- FeReO4 in I41md: r²SCAN+U enthalpy of formation -1.7 eV/atom
- sodium chromium fluoride NaCrF₄ in C2, monoclinic: r²SCAN+U enthalpy of formation -3.0 eV/atom
- Pd₅Ag₂ZnSn₂ intermetallic in I4/m, tetragonal: DFT-r2SCAN enthalpy of formation -0.4 eV/atom
- Ac3BiTe6 in R-3c: r²SCAN+D4 enthalpy of formation -1.4 eV/atom
- ZnBe2N2 in Cm: r²SCANh enthalpy of formation -0.8 eV/atom
- osmium iron silicide Os₂FeSi in Fm3̄m, cubic: DFT-r2SCAN enthalpy of formation -0.2 eV/atom
- VReBr₂Cl₄ in C2, monoclinic: r²SCAN+U+rVV10 enthalpy of formation -1.0 eV/atom
- Mg₃SiTe in R3c, rhombohedral: DFT-PBE enthalpy of formation -0.3 eV/atom
- Li₂ZnB₂O₅ in P2₁, monoclinic: DFT-HSE06 enthalpy of formation -2.3 eV/atom
- uranium molybdenum nitride UMo₂N₆ in Amm2, orthorhombic: DFT-r2SCAN enthalpy of formation -0.3 eV/atom
- CaCdBi₂ intermetallic in I4/mmm, tetragonal: DFT-r2SCAN enthalpy of formation -0.5 eV/atom
- NbOCl₂ in C2/m, monoclinic: r²SCAN+rVV10 enthalpy of formation -2.1 eV/atom; vs experiment: NbOCl2 (C2): formation enthalpy -185 kcal/mol
- niobium boride NbB₃ in C2/m, monoclinic: DFT-r2SCAN enthalpy of formation -0.5 eV/atom
- manganese iron oxide Mn₃Fe₂O₈ in C2/m, monoclinic: DFT-r2SCAN enthalpy of formation -1.9 eV/atom
- Cr₂Pt₅Al intermetallic in P4/mmm, tetragonal: DFT-PBE enthalpy of formation -0.4 eV/atom
- sodium copper oxide NaCuO₂ in C2/m, monoclinic: r²SCAN+rVV10 enthalpy of formation -1.2 eV/atom
- lithium iridium boride LiIrB in Fddd, orthorhombic: DFT-PBE enthalpy of formation -0.5 eV/atom
- potassium cobalt oxide KCoO₂ in I4̄2d, tetragonal: PBE+U enthalpy of formation -1.4 eV/atom
- yttrium magnesium sulfide Y₄MgS₇ in Cm, monoclinic: DFT-r2SCAN enthalpy of formation -2.3 eV/atom
- strontium magnesium fluoride SrMgF₄ in Cmc2₁, orthorhombic: DFT-HSE06 enthalpy of formation -3.9 eV/atom
- YPb intermetallic in Pm3̄m, cubic: DFT-PBE enthalpy of formation -0.4 eV/atom
- potassium niobium vanadium oxide K₄Nb₄V₂O₁₇ in P3m1, trigonal: DFT-r2SCAN enthalpy of formation -2.7 eV/atom
- iridium silicide Ir₂Si in Pnma, orthorhombic: DFT-r2SCAN enthalpy of formation -0.5 eV/atom
- uranium ruthenium nitride U₅RuN₃ in P4/mmm, tetragonal: DFT-r2SCAN enthalpy of formation -1.0 eV/atom